K16LiMgV8Mn6H48(100) (space group Fm-3m, no. 225); r²SCAN+rVV10; surface energy per unit area 0.58 J m⁻²
Mo3Co4ZnGe4(112) (space group I-42m, no. 121), NM calculation; r²SCAN+rVV10 (remark: may be polar); surface energy per unit area 2.47 J m⁻²
AgHg2InTe4(102) (space group I-4, no. 82); r²SCAN+rVV10; surface energy per unit area 0.33 J m⁻²
AgMn2AlTe4(11-3) (space group C2, no. 5); r²SCAN+rVV10 (remark: may be polar); surface energy per unit area 0.50 J m⁻²
MgB12H10 (space group Imma), (013) surface; r²SCAN (remark: may be polar); surface energy per unit area 0.65 J m⁻²
Ti4Mo2Fe7(01-18) (space group R-3m, no. 166); r²SCAN; surface energy per unit area 2.65 J m⁻²
NbNiSi (space group Cmcm), (112) surface; r²SCAN; surface energy per unit area 2.57 J m⁻²
MgNiPd2(112) (space group P4/mmm, no. 123); r²SCAN; surface energy per unit area 1.59 J m⁻²
Ca4ScAsS4(112) (space group P4/nmm, no. 129); r²SCAN; surface energy per unit area 0.66 J m⁻²
LuFe4As2 (space group P42/mnm), (100) surface; r²SCAN; surface energy per unit area 1.54 J m⁻²
Mn3Co (space group P42/mnm), (100) surface; r²SCAN; surface energy per unit area 2.02 J m⁻²
Na6Cd2O2(O2)3(0001) (space group R3m, no. 160); r²SCAN; surface energy per unit area 0.74 J m⁻²